DFT results

Task: estimate the rMS-RPBEl result for Nb2TiSnS4Se4 in C2/m (remark: doubtful: it includes the strain energy of another functional's geometry).
Answer: ΔE_mix vs. P-3m1 NbSnS2Se2 and P-3m1 NbTiS2Se2 23.78 meV atom⁻¹